Calculated properties

ScTi8B18 (space group P6/mmm) was studied in r²SCAN, where its magnetic moment per atom equals 0.00 Bohr magnetons per atom.
Within r2SCAN+rVV10, ordered Cs0.5Li0.5Sn (space group R-3m) is found to have a magnetic moment per atom of 0.00 Bohr magnetons per atom.
GdAgHg7Cd3Te4Se8 (space group P1) was studied in HSEsol, where its magnetic moment per atom equals 0.29 Bohr magnetons per atom.
Ru5Ba6CsO18 (space group P-3m1) was studied in r2SCAN+rVV10 (remark: the magnetic order is undecided), where its magnetic moment per atom equals 0.00 Bohr magnetons per atom.